HSE06 with spin-orbit coupling predicts that InGa$_{7}$Sb$_{8}$ (indium gallium antimonide) (space group F$\bar{4}$3m) has a valence-band-edge valley splitting calculated with HSE06 of 0.000 meV and an E$_{g}$^dir − E$_{g}$ (HSE06+SOC) of 0.00 eV. HSE06 with spin-orbit coupling gives Ag2CuPTe4 (space group I-4) a valence-band-edge valley splitting calculated with HSE06 of 0.000 meV and an E$_{g}$^dir − E$_{g}$ (HSE06+SOC) of 0.02 eV.